Computed values

Q: What does TASK give for interstitial O near the interface of SiO2 on the polar faces of 4H-SiC (0.3 Å into the 4H-SiC from interface 1, the Si face, (0001), of 4H-SiC against SiO2, bonded to 1 C + 1 Si at charge 0, bonded to 2 Si at charge -2) (remark: one site in one model; a metastable level in HSE06; its rebonding leaves an atom further out short of a bond; the same calculation in HSE06 missed its lab check)?
A: The transition level above valence band of 4H-SiC (0/-1) is 2.73 eV.